Calculated properties

hydroxylated (0001) surface of α-Al2O3 with a bridging OH coverage of 15.3 per nm², ordered monolayer of the silanetriol C10H7F17O3Si (O-H* + R-Si(OH)3 → O-Si(OH)2R* + H2O, R = 1H,1H,2H,2H-perfluorodecyl) | r2SCAN+rVV10 on rev-vdW-DF2 geometries (remark: not checked against measurements; the silanes aren't cross-linked; a small difference, which magnifies errors) | incremental reaction energy per added molecule (2.56 → 3.41 nm⁻², negative if exothermic): -1.1 eV